First-principles data

* InGa2Sb3 (Cmc21): MACE-MPA-0 (machine-learned potential) lowest optical phonon at the zone centre (negative if imaginary) 36.87 cm⁻¹
* tetragonal ZnRh4Hf5 (P4/mmm, no. 123): MACE-MPA-0 (machine-learned potential) formation energy -0.74 eV per atom